DFT results

| Compound | Space group | System | Functional | Remark | Core-level Ge 2p binding-energy shift (relative to Ge on Zr's site at charge 0) [eV] |
|---|---|---|---|---|---|
| monoclinic ZrO$_{2}$ | P2$_{1}$/c | Ge$_{\mathrm{Zr}}$-Ta$_{\mathrm{Zr}}$ complex, charge -1, atom: Ge with 3 O at 1.93 to 2.03 Å, part of the defect | HSE06 ΔSCF on r²SCAN geometries | such values missed their lab check | -2.13 |